Computed values

LAK on r²SCAN geometries run on C-doped SiGe (F-43m, 8.7×10²⁰ cm⁻³, 3.7% of Ge sites substituted), ordered alloy, periodic array of neutral dopants, at the undoped r2SCAN lattice, no spin-orbit coupling (remark: not checked against measurements) finished: ΔE of the lowest split CBM level (doped minus undoped) = -0.071 eV, Bloch spectral weight of the lowest-lying level of the split CB edge = 71 %, doping-induced shift of the second-lowest level of the split conduction band edge = 0.040 eV, spectral weight of the second-lowest level of the split conduction band edge = 23 %
HSE06 on r²SCAN geometries run on 3C-SiC crystal (F-43m) with 1.5×10²¹ aluminum atoms per cubic centimeter incorporated on 3.12% of its carbon sites, periodic array of neutral dopants, at the undoped r2SCAN lattice, no spin-orbit coupling (remark: not checked against measurements) finished: dopant-induced shift of the lowest split conduction-band-edge level in the minority spin channel = -0.085 eV, spectral weight of the lowest minority-spin CBM-derived level = 30 %, change in energy with doping of the next-to-lowest level split from the bottom of the conduction band, for minority spin = 0.092 eV, share of the conduction-band-edge spectral weight in its second-lowest split component (minority spin) = 66 %
TASK on r²SCAN geometries run on Ta-doped InGaZnO₄ (R3m, 25% of In sites substituted, 3.1×10²¹ cm⁻³), crystal with Ga and Zn in separate layers, periodic array of neutral dopants, at the undoped r2SCAN lattice, no spin-orbit coupling (remark: not checked against measurements; dopant states pin the Fermi level, so the carrier count is an estimate) finished: energy change from undoped to doped crystal for the lowest majority-spin sublevel of the conduction band minimum = -0.145 eV, spectral weight carried by the lowest component of the split majority-spin conduction band edge = 83 %, energy change from undoped to doped crystal for the second-lowest majority-spin sublevel of the conduction band minimum = 0.693 eV, spectral weight of the second-lowest level into which the conduction band edge splits (majority spin) = 14 %
DFT-r2SCAN run on 3C-SiC (F-43m) with As on 6.25% of the C sites (3.0×10²¹ cm⁻³), periodic array of neutral dopants, at the undoped r2SCAN lattice, no spin-orbit coupling (remark: not checked against measurements) finished: ΔE of the lowest split CBM level (doped minus undoped) = -0.776 eV, Bloch spectral weight of the lowest-lying level of the split CB edge = 32 %, doping-induced shift of the second-lowest level of the split conduction band edge = 0.080 eV, spectral weight of the second-lowest level of the split conduction band edge = 66 %
LAK on r²SCAN+rVV10 geometries run on 2H-MoSe₂:Re (P63/mmc, [Re] = 3.2×10²⁰ cm⁻³, 2% of Mo sites), bulk layered crystal, periodic array of neutral dopants, at the undoped r2SCAN+rVV10 lattice, no spin-orbit coupling (remark: not checked against measurements) finished: energy change from undoped to doped crystal for the lowest majority-spin sublevel of the conduction band minimum = -0.062 eV, spectral weight carried by the lowest component of the split majority-spin conduction band edge = 41 %, energy change from undoped to doped crystal for the second-lowest majority-spin sublevel of the conduction band minimum = -0.013 eV, spectral weight of the second-lowest level into which the conduction band edge splits (majority spin) = 55 %
LAK on r²SCAN geometries run on Sn-doped InP (F-43m, 7.3×10²⁰ cm⁻³, 3.7% of In sites substituted), periodic array of neutral dopants, at the undoped r2SCAN+rVV10 lattice, no spin-orbit coupling (remark: not checked against measurements; its carriers are neither clearly free nor bound; the conduction band edge is ill-defined) finished: ΔE of the lowest split CBM level (doped minus undoped) = -0.188 eV, Bloch spectral weight of the lowest-lying level of the split CB edge = 76 %, doping-induced shift of the second-lowest level of the split conduction band edge = 0.307 eV, spectral weight of the second-lowest level of the split conduction band edge = 23 %
DFT-r2SCAN run on SnO₂ (P42/mnm) with a substitutional bismuth concentration of 1.7×10²¹ cm⁻³ (6.25% of the tin positions), periodic array of neutral dopants, at the undoped r2SCAN lattice, no spin-orbit coupling (remark: not checked against measurements; its carriers are neither clearly free nor bound; the conduction band edge is ill-defined) finished: energy change from undoped to doped crystal for the lowest majority-spin sublevel of the conduction band minimum = -0.960 eV, spectral weight carried by the lowest component of the split majority-spin conduction band edge = 61 %, energy change from undoped to doped crystal for the second-lowest majority-spin sublevel of the conduction band minimum = 1.000 eV, spectral weight of the second-lowest level into which the conduction band edge splits (majority spin) = 38 %
LAK on r²SCAN geometries run on N-doped SiGe (F-43m, 8.7×10²⁰ cm⁻³, 3.7% of Ge sites substituted), ordered alloy, periodic array of neutral dopants, at the undoped r2SCAN lattice, site symmetry 3m, no spin-orbit coupling (remark: not checked against measurements; another form is close in energy, and other methods may prefer it; the conduction band edge is ill-defined) finished: energy change from undoped to doped crystal for the lowest majority-spin sublevel of the conduction band minimum = -0.197 eV, spectral weight carried by the lowest component of the split majority-spin conduction band edge = 40 %, energy change from undoped to doped crystal for the second-lowest majority-spin sublevel of the conduction band minimum = 0.157 eV, spectral weight of the second-lowest level into which the conduction band edge splits (majority spin) = 45 %, shift on doping of the third-lowest level into which the conduction band edge splits (majority spin) = 0.474 eV, spectral weight of the third-lowest level into which the conduction band edge splits (majority spin) = 7 %
DFT-r2SCAN run on 3C-SiC (F-43m) with Ge on 0.926% of the C sites (4.5×10²⁰ cm⁻³), periodic array of neutral dopants, at the undoped r2SCAN lattice, no spin-orbit coupling (remark: not checked against measurements) finished: ΔE of the lowest split CBM level (doped minus undoped) = -0.061 eV, Bloch spectral weight of the lowest-lying level of the split CB edge = 33 %, doping-induced shift of the second-lowest level of the split conduction band edge = 0.019 eV, spectral weight of the second-lowest level of the split conduction band edge = 66 %
TASK on r²SCAN geometries run on N-doped SiGe (F-43m, 7.3×10²⁰ cm⁻³, 3.12% of Si sites substituted), ordered alloy, periodic array of neutral dopants, at the undoped r2SCAN lattice, no spin-orbit coupling (remark: not checked against measurements) finished: ΔE of the lowest split CBM level (doped minus undoped) = -0.551 eV, Bloch spectral weight of the lowest-lying level of the split CB edge = 9 %, doping-induced shift of the second-lowest level of the split conduction band edge = 0.010 eV, spectral weight of the second-lowest level of the split conduction band edge = 57 %, dopant-induced energy shift of the third-lowest level arising from conduction-band-edge splitting = 0.157 eV, spectral weight of the third-lowest level into which the conduction band edge splits = 31 %
TASK on r²SCAN geometries run on 4H-SiC (P63mc) with Al on 6.25% of the Si sites (3.0×10²¹ cm⁻³), periodic array of neutral dopants, site beside 4 C (hexagonal), at the undoped r2SCAN lattice, site symmetry 3m, no spin-orbit coupling (remark: not checked against measurements; another form is close in energy, and other methods may prefer it) finished: ΔE of the lowest split CBM level (doped minus undoped) = 0.096 eV, Bloch spectral weight of the lowest-lying level of the split CB edge = 85 %, doping-induced shift of the second-lowest level of the split conduction band edge = 0.391 eV, spectral weight of the second-lowest level of the split conduction band edge = 10 %
DFT-r2SCAN run on heavily Sn-doped ZnO (P6₃mc) at a doping level of 5.9×10²⁰ cm⁻³ (1.39% of Zn replaced), periodic array of neutral dopants, at the undoped r2SCAN lattice, no spin-orbit coupling (remark: not checked against measurements; its carriers just fill a band of the ordered array, and might be free in a random alloy) finished: ΔE of the lowest split CBM level (doped minus undoped) = -0.248 eV, Bloch spectral weight of the lowest-lying level of the split CB edge = 85 %, doping-induced shift of the second-lowest level of the split conduction band edge = 0.935 eV, spectral weight of the second-lowest level of the split conduction band edge = 14 %
HSE06 on r²SCAN geometries run on substitutional Ge_(1−x)Pb_x (Fd-3m, x = 3.12%, [Pb] = 1.4×10²¹ cm⁻³), periodic array of neutral dopants, at the undoped r2SCAN lattice, no spin-orbit coupling, conduction band edge taken at L (remark: not checked against measurements) finished: ΔE of the lowest split CBM level (doped minus undoped) = -0.007 eV, Bloch spectral weight of the lowest-lying level of the split CB edge = 72 %, doping-induced shift of the second-lowest level of the split conduction band edge = 0.047 eV, spectral weight of the second-lowest level of the split conduction band edge = 24 %
LAK on r²SCAN geometries run on diamond-structure Ge (Fd-3m) in which As replaces 1.85% of the atoms (N_As = 8.1×10²⁰ cm⁻³), periodic array of neutral dopants, at the undoped r2SCAN lattice, no spin-orbit coupling, conduction band edge taken at L (remark: not checked against measurements) finished: ΔE of the lowest split CBM level (doped minus undoped) = -0.132 eV, Bloch spectral weight of the lowest-lying level of the split CB edge = 90 %, doping-induced shift of the second-lowest level of the split conduction band edge = 0.448 eV, spectral weight of the second-lowest level of the split conduction band edge = 9 %
TASK on r²SCAN geometries run on 4H-SiC (P63mc) with a substitutional Al concentration of 3.0×10²¹/cm³ (6.25% of C lattice sites), periodic array of neutral dopants, site beside 4 Si (hexagonal), at the undoped r2SCAN lattice, site symmetry 3m, no spin-orbit coupling (remark: not checked against measurements; another form is close in energy, and other methods may prefer it; the conduction band edge is ill-defined) finished: dopant-induced shift of the lowest split conduction-band-edge level in the minority spin channel = -2.058 eV, spectral weight of the lowest minority-spin CBM-derived level = 8 %, change in energy with doping of the next-to-lowest level split from the bottom of the conduction band, for minority spin = -0.507 eV, share of the conduction-band-edge spectral weight in its second-lowest split component (minority spin) = 12 %, shift on doping of the third-lowest level into which the conduction band edge splits (minority spin) = -0.122 eV, spectral weight of the third-lowest level into which the conduction band edge splits (minority spin) = 34 %
r²SCAN on r²SCAN+rVV10 geometries run on N-doped 2H-WS₂ (P63/mmc, 6.25% of S sites substituted, 2.3×10²¹ cm⁻³), bulk layered crystal, periodic array of neutral dopants, at the undoped r2SCAN+rVV10 lattice, no spin-orbit coupling (remark: not checked against measurements; its carriers are neither clearly free nor bound) finished: ΔE of the lowest split CBM level (doped minus undoped) = 0.074 eV, Bloch spectral weight of the lowest-lying level of the split CB edge = 39 %, doping-induced shift of the second-lowest level of the split conduction band edge = 0.211 eV, spectral weight of the second-lowest level of the split conduction band edge = 22 %, dopant-induced energy shift of the third-lowest level arising from conduction-band-edge splitting = 0.290 eV, spectral weight of the third-lowest level into which the conduction band edge splits = 21 %
TASK on r²SCAN geometries run on substitutional Ge_(1−x)As_x (Fd-3m, x = 3.12%, [As] = 1.4×10²¹ cm⁻³), periodic array of neutral dopants, at the undoped r2SCAN lattice, no spin-orbit coupling, conduction band edge taken at L (remark: not checked against measurements) finished: ΔE of the lowest split CBM level (doped minus undoped) = -0.436 eV, Bloch spectral weight of the lowest-lying level of the split CB edge = 23 %, doping-induced shift of the second-lowest level of the split conduction band edge = -0.074 eV, spectral weight of the second-lowest level of the split conduction band edge = 74 %
LAK on r²SCAN geometries run on Ge (Fd-3m) with P on 0.781% of the Ge sites (3.4×10²⁰ cm⁻³), periodic array of neutral dopants, at the undoped r2SCAN lattice, no spin-orbit coupling, conduction band edge taken at L (remark: not checked against measurements) finished: ΔE of the lowest split CBM level (doped minus undoped) = -0.234 eV, Bloch spectral weight of the lowest-lying level of the split CB edge = 14 %, doping-induced shift of the second-lowest level of the split conduction band edge = -0.036 eV, spectral weight of the second-lowest level of the split conduction band edge = 73 %, dopant-induced energy shift of the third-lowest level arising from conduction-band-edge splitting = 0.010 eV, spectral weight of the third-lowest level into which the conduction band edge splits = 8 %
HSE06 on r²SCAN+rVV10 geometries run on Br-doped 2H-WS₂ (P63/mmc, 6.25% of S sites substituted, 2.3×10²¹ cm⁻³), bulk layered crystal, periodic array of neutral dopants, at the undoped r2SCAN+rVV10 lattice, no spin-orbit coupling (remark: not checked against measurements) finished: ΔE of the lowest split CBM level (doped minus undoped) = -0.620 eV, Bloch spectral weight of the lowest-lying level of the split CB edge = 24 %, doping-induced shift of the second-lowest level of the split conduction band edge = -0.348 eV, spectral weight of the second-lowest level of the split conduction band edge = 26 %, dopant-induced energy shift of the third-lowest level arising from conduction-band-edge splitting = -0.151 eV, spectral weight of the third-lowest level into which the conduction band edge splits = 29 %
DFT-r2SCAN run on Ge (Fd-3m) with P on 1.56% of the Ge sites (6.8×10²⁰ cm⁻³), periodic array of neutral dopants, at the undoped r2SCAN lattice, no spin-orbit coupling, conduction band edge taken at L (remark: not checked against measurements) finished: ΔE of the lowest split CBM level (doped minus undoped) = -0.334 eV, Bloch spectral weight of the lowest-lying level of the split CB edge = 12 %, doping-induced shift of the second-lowest level of the split conduction band edge = -0.058 eV, spectral weight of the second-lowest level of the split conduction band edge = 84 %
LAK on r²SCAN geometries run on β-Ga₂O₃:Ti (C2/m) with [Ti] = 3.2×10²¹ cm⁻³ (8.33% of the Ga sites), periodic array of neutral dopants, site beside 6 O, at the undoped r2SCAN lattice, no spin-orbit coupling (remark: not checked against measurements; the conduction band edge is ill-defined) finished: energy change from undoped to doped crystal for the lowest majority-spin sublevel of the conduction band minimum = 0.078 eV, spectral weight carried by the lowest component of the split majority-spin conduction band edge = 24 %, energy change from undoped to doped crystal for the second-lowest majority-spin sublevel of the conduction band minimum = 0.294 eV, spectral weight of the second-lowest level into which the conduction band edge splits (majority spin) = 69 %
TASK on r²SCAN geometries run on β-Ga₂O₃:Sb (C2/m) with [Sb] = 1.6×10²¹ cm⁻³ (4.17% of the Ga sites), periodic array of neutral dopants, site beside 6 O, at the undoped r2SCAN lattice, site symmetry m, no spin-orbit coupling (remark: not checked against measurements; another form is close in energy, and other methods may prefer it; the conduction band edge is ill-defined) finished: ΔE of the lowest split CBM level (doped minus undoped) = -1.673 eV, Bloch spectral weight of the lowest-lying level of the split CB edge = 32 %, doping-induced shift of the second-lowest level of the split conduction band edge = 0.469 eV, spectral weight of the second-lowest level of the split conduction band edge = 66 %
TASK on r²SCAN geometries run on Ge (Fd-3m) with Si on 1.56% of the Ge sites (6.8×10²⁰ cm⁻³), periodic array of neutral dopants, at the undoped r2SCAN lattice, no spin-orbit coupling, conduction band edge taken at L (remark: not checked against measurements) finished: ΔE of the lowest split CBM level (doped minus undoped) = -0.015 eV, Bloch spectral weight of the lowest-lying level of the split CB edge = 75 %, doping-induced shift of the second-lowest level of the split conduction band edge = 0.067 eV, spectral weight of the second-lowest level of the split conduction band edge = 23 %
LAK on r²SCAN geometries run on diamond-structure Si (Fd-3m) in which Te replaces 0.463% of the atoms (N_Te = 2.3×10²⁰ cm⁻³), periodic array of neutral dopants, at the undoped r2SCAN lattice, no spin-orbit coupling (remark: not checked against measurements; its carriers are neither clearly free nor bound; the conduction band edge is ill-defined) finished: energy change from undoped to doped crystal for the lowest majority-spin sublevel of the conduction band minimum = -0.153 eV, spectral weight carried by the lowest component of the split majority-spin conduction band edge = 33 %, energy change from undoped to doped crystal for the second-lowest majority-spin sublevel of the conduction band minimum = -0.052 eV, spectral weight of the second-lowest level into which the conduction band edge splits (majority spin) = 48 %, shift on doping of the third-lowest level into which the conduction band edge splits (majority spin) = 0.200 eV, spectral weight of the third-lowest level into which the conduction band edge splits (majority spin) = 17 %